B3LYP predicts that AgS2Sc (P3m1, trigonal) has a lowest optical phonon at the zone centre (negative if imaginary) of 29.70 cm⁻¹.